r²SCAN predicts that AlGa2In2N5 (No. 5) has a minimum atomic pair distance r_min of 1.885 Å.
r²SCAN gives CuRbTe3 (No. 15) a minimum atomic pair distance r_min of 2.621 Å.
r²SCAN predicts that Tl2Te3 (No. 15) has a minimum atomic pair distance r_min of 2.830 Å.
HSE gives WMg3O6 (No. 14) a minimum atomic pair distance r_min of 1.891 Å.